DFT results

Q: What does PET-OMAD-S (machine-learned potential) give for CuPt-type In0.5Al0.5P?
A: The mean atomic volume is 22.8 Å3/atom.

Task: estimate the SevenNet-0 (machine-learned potential) result for Li8 O16 S3 Se1 in P1, no. 1.
Answer: mean atomic volume 12.7 Å3/atom

Q: What does PET-OMat-S+D3(BJ) (machine-learned potential) give for LiNbO3-type ZnGeO3 in R3c?
A: The mean atomic volume is 9.8 Å3/atom.

Task: estimate the SevenNet-0 (machine-learned potential) result for Ir1 Ni1 Si2 in Pmc21, no. 26.
Answer: mean atomic volume 13.3 Å3/atom